First-principles data

F occupying the oxygen site in underdense a-InGaZnO4 (ρ = 4.75 g cm⁻³), on a fourfold-coordinated O site with Zn (1.95, 2.00, 2.05 Å) and In (2.06 Å) neighbors in the pristine host by HISS (remark: a learned potential made the glass; not checked against measurements; one site in one model) -> reaction energy of filling the O vacancy (negative if favourable) (from ½F2, charge 0 when empty and +1 when filled, Fermi level at the conduction band minimum) -4.46 eV, reaction energy of filling the O vacancy (negative if favourable) (from ½F2, charge +2 when empty and +1 when filled, Fermi level at the conduction band minimum) -5.45 eV
Cl on O's site in amorphous In2O3, at an O site originally bonded to In at 2.06 Å, In at 2.13 Å, In at 2.21 Å, In at 2.44 Å by DFT (r2SCAN) (remark: a learned potential made the glass; not checked against measurements; one site in one model) -> reaction energy of filling the O vacancy (negative if favourable) (from ½Cl2, charge 0 when empty and +1 when filled, Fermi level at the conduction band minimum) -1.88 eV